Simulation summary

With B3LYP-D4/C-PCM, we obtain for the second intermediate in the aqueous cleavage of the Si-P bond of SiF3-PH2 (a cluster model of phosphorus-doped silicon) by HF (3 further explicit waters, etchant at 1 mol/L, associative path; at this point: adduct) a Si–P distance to the leaving group of 2.442 Å.